First-principles data

| crystal | space group | method | average DOS within approximately ±0.4 eV of the Fermi level [states/eV per atom] | spin polarization near the Fermi level [%] | maximum local spin moment [μ_B] |
|---|---|---|---|---|---|
| Ni4RuCo5Rh2 | Cm | DFT (r2SCAN) | 0.902 | -49.35 | 2.075 |